Calculated properties

CoCu₃ [Pmmm] by PET-OMat-S (machine-learned potential) => formation energy per atom 0.13 eV/atom
AgLiTa₂S₆ [Cmmm] by r2SCAN => a-axis length 9.187 Å, lattice constant b 9.211 Å, lattice parameter c 4.749 Å, ρ 5.529 g cm⁻³, average nearest-neighbour interatomic distance 2.486 Å, shortest Ta–neighbor distance in the first coordination shell 2.374 Å
Mg₅ZnO₆ [C2/m], -1.2% strain applied along the [100] axis by PBEsol => a-axis length 12.85 Å, lattice constant b 2.997 Å, lattice parameter c 5.983 Å, ρ 4.189 g cm⁻³, average nearest-neighbour interatomic distance 2.081 Å, shortest Zn–neighbor distance in the first coordination shell 2.104 Å
Nb₅MoN₆ [Amm2], -2% strain applied along the [010] axis by PBE => a-axis length 5.587 Å, lattice constant b 2.909 Å, lattice parameter c 15.51 Å, ρ 8.495 g cm⁻³, average nearest-neighbour interatomic distance 2.189 Å, shortest Nb–neighbor distance in the first coordination shell 2.190 Å